bare rutile SnO2(110), etch step CF4(g) → CF3 (on 1 O) + F (on 1 Sn) (CF4 breaking its C-F bond), 1.29 nm² cell by r2SCAN+rVV10 (remark: sensitive to the slab's thickness; charges from the smooth valence density) => sum of the Bader charges of the atoms from the gas phase at the TS -0.01 e, total Bader charge Q of the gas-derived atoms in the adsorbed-product structure -0.17 e
C_i point defect near the interface of a-Al₂O₃ on a-InGaZn₄O₇, 5.7 Å into the amorphous InGaZn4O7 from interface 2, bonded to 3 O at charge +4, bonded to 1 In + 2 O at charge +2 by TASK (remark: one site in one model; shallow levels aren't counted; includes a wider rearrangement of the stack; its depth differs with its charge) => stable charge state at the a-InGaZn₄O₇ VBM 4 e, stable charge state at the CBM of amorphous InGaZn₄O₇ 2 e
aqueous [CuBr₂]⁻ ion, linear, spin multiplicity 1 by B3LYP-D4/C-PCM with no outer waters => highest harmonic vibrational frequency 310 cm^-1
ScAl₂ [Fd-3m] by RPBE on rescaled r2SCAN geometries (remark: not checked against measurements) => bulk ballistic conductance per unit area along [01-1] at 300 K 0.533 ×10¹⁵ S/m²